Simulation summary

We ran r2SCAN on a vacancy of Zr in ZrSiO4 (space group I41/amd) (net spin 1 μB at charge +1 and 0 μB at charge 0) (remark: the spin is unsure; such values missed their lab check) and found that its ħΩ (charge +1, +1/0 configuration coordinate) is 34 meV, its lattice relaxation energy in charge state 0, starting from the relaxed structure of charge state +1 is 1.17 eV, its Huang–Rhys factor in charge state 0, starting from the geometry of charge state +1 is 21, its ħΩ (charge 0, +1/0 configuration coordinate) is 50 meV and its luminescence band width at 0 K for capture of an electron by the defect with charge +1 is 0.64 eV.
We ran DD-r2SCAN on a Te interstitial (Te_i) in zinc blende cadmium telluride (net magnetization 0 μB (q = +2), 1 μB (q = +1)) (remark: the same atoms are lower as another defect; one vibration describes it poorly; such values missed their lab check) and found that its ħΩ (charge +2, +2/+1 configuration coordinate) is 11 meV, its Huang–Rhys factor in charge state +1, starting from the geometry of charge state +2 is 120, its ħΩ (charge +1, +2/+1 configuration coordinate) is 8 meV and its luminescence band width at 0 K for capture of an electron by the defect with charge +2 is 0.18 eV.
When La on Hf's site next to Zr on Hf's site in monoclinic HfO2 (space group P21/c) (net spin 2 μB at charge +1 and 1 μB at charge 0) is calculated with DD-r2SCAN (remark: such values missed their lab check), the ħΩ (charge +1, +1/0 configuration coordinate) is 35 meV, the lattice relaxation energy in charge state 0, starting from the relaxed structure of charge state +1 is 1.49 eV, the Huang–Rhys factor in charge state 0, starting from the geometry of charge state +1 is 37, the ħΩ (charge 0, +1/0 configuration coordinate) is 36 meV and the luminescence band width at 0 K for capture of an electron by the defect with charge +1 is 0.66 eV.
We ran HSE06 on the N interstitial (N_i) in m-zirconia (total spin moment of 1 μB in the +4 charge state and 0 μB in the +3 charge state, with a metastable structure in the +3 charge state) (remark: one charge is never the lowest (negative U); such values missed their lab check) and found that its ħΩ (charge +4, +4/+3 configuration coordinate) is 48 meV, its lattice relaxation energy in charge state +3, starting from the relaxed structure of charge state +4 is 1.86 eV, its Huang–Rhys factor in charge state +3, starting from the geometry of charge state +4 is 32, its ħΩ (charge +3, +4/+3 configuration coordinate) is 55 meV and its luminescence band width at 0 K for capture of an electron by the defect with charge +4 is 0.74 eV.